{"formula": "α-Al2O3", "sg": "R-3c", "case": "Ga on Al's site next to a vacancy of Al, charge -1, spin 1, about C1 symmetry, nucleus: O with 4 Al at 1.86 to 2.01 Å, 2.5 Å from the atom with the most spin", "xc": "PBEsol on HSE06 geometries", "remark": "the sign means little, as η is near 1", "¹⁷O nuclear quadrupole coupling e²Qq/h [MHz]": -0.94}
{"formula": "ordered AlSb0.75As0.25", "sg": "P-43m", "case": "Hf_Al, ordered phase of the alloy", "xc": "r2SCAN+rVV10", "minimum Hf–As interatomic distance in charge state 0 [Å]": 2.62, "displacement of Hf from the lattice site in charge state 0 [Å]": 0.15}
{"formula": "reconstructed clean m-HfO2(001) surface, subsequently with O exchanged for 2 Cl (2.8 per nm²)", "case": "recoil ejection of Hf from the surface, kick along the outward normal to Hf, 4 Hf-O and 2 Hf-Cl bonds to the surface, 3.39 Å below the highest atom, 1.06 nm² cell at 0 K", "xc": "r²SCAN", "remark": "not checked against measurements", "neutral Hf removal energy at frozen geometry [eV]": 23.82}
{"formula": "a-In–Ga–Zn–O with cation ratio In:Ga:Zn = 5:1:6", "case": "O atom (bonded to 1 In and 3 Zn; 2.85 Å from the defect) at interstitial H (charge -1; as a hydroxyl; nearest metals Zn at 2.3 Å, Zn at 2.4 Å, Zn at 2.5 Å, In at 2.5 Å and Zn at 2.8 Å)", "xc": "LAK on r2SCAN geometries", "remark": "such values missed their lab check; a learned potential made the glass; it may ionize in a larger cell; metals trap two of the electrons, and in HSE06 such forms are almost never as stable as charge +1", "¹⁷O quadrupole coupling constant (C_Q) [MHz]": -1.03}